According to WC, C2GaHgMn4 (space group P-6m2) (spin polarization neglected) (remark: doubtful: it includes the strain energy of another functional's geometry) has an energy relative to the ferromagnetic start of 172.2 meV per Mn atom.
At the DFT-PBEsol level, CrPt5 (space group P4/mmm) (under biaxial strain of +1% in the (001) plane) (remark: doubtful) shows a largest spin moment on one atom of 0.527 μB and a magnetocrystalline anisotropy (positive for an easy axis) of 0.013 meV/atom.